InAu2Sb [Pm]
functional: HISS
electronic density of states near the Fermi level (within about 0.4 eV): 0.337 states/eV per atom

IrCrTiHf [I4/mmm]
functional: PBEsol+SOC
electronic density of states near the Fermi level (within about 0.4 eV): 0.809 states/eV per atom
maximum spin magnetic moment on a single atom: 1.034 μB
largest single-atom μ_orb (magnitude): 0.022 μB

InSnSb [P63mc], (11-20) surface, 4.2 Å film
functional: PBEsol
average nearest-neighbor distance ⟨dNN⟩: 2.900 Å
film thickness measured between the outermost atomic centers: 2.648 Å
minimum nearest-neighbour distance: 2.864 Å

Zn3Cu2Sc2 [C2/m], (100) face, 4.2 Å thick
functional: PBEsol
γ_surf: 1.49 J/m^2

CaMg5Sc4 [P4/mmm], Lu substituting for Sc (next to 8 Mg and 6 Sc), 1 in 16
functional: HSE06
substitutional energy: -0.03 eV

IrMo [P4/mmm], (110) face, 3.9 Å thick
functional: HSE06
remark: doubtful: it includes the strain energy of another functional's geometry
γ_surf: 3.32 J/m^2

ordered In0.4Al0.6P0.4As0.6 [Cm]
functional: PBEsol
calculated widest band gap in the vicinity of the Fermi level: 0.684 eV
calculated HOMO-LUMO energy gap ΔEHL: 0.684 eV

ScSbSe [P4/nmm], (110) face, 13.4 Å thick
functional: HISS
remark: doubtful: it includes the strain energy of another functional's geometry
γ_surf: 0.46 J/m^2

BaRuV2O8 [P-3m1], (10-10) surface, 9.5 Å film
functional: PBEsol
work function φ: 4.36 eV

Al2CaS2Se2 [Cccm], neutral Vac(Se) defect, 56 atoms/cell
functional: HSE06
maximum host-atom displacement: 0.260 Å

Pd5Fe3 [P4/mmm], (110) face, 5.7 Å thick
functional: HSEsol
remark: doubtful: it includes the strain energy of another functional's geometry
γ_surf: 1.78 J/m^2

Ca2Cu2Ga [C2/c]
functional: HSE06
calculated band gap: 0.00 eV